DFT results

A (10-10)-oriented surface of wurtzite SiGe (6.8 Å film, hydrogen-capped) was studied in r2SCAN, where its surface energy referenced to the bulk and molecular H2 equals 0.214 J/m^2.

The (111) surface of diamond-cubic Ge (space group Fd-3m) (6.7 Å film, hydrogen-capped) was studied in PBE, where its surface energy referenced to the bulk and molecular H2 equals 0.266 J/m^2.